First-principles data

Formula, Space group, Functional, Atomic volume [Å³ per atom]
RuAl2 intermetallic, I4/mmm, DFT (PBE), 14.1